DFT results

crystal	space group	case	method	ballistic conductance per unit area across the (111) plane [×10¹⁵ S/m²]
Y3WB7	Cmcm	r2SCAN structure, axes a < c < b	LAK	0.120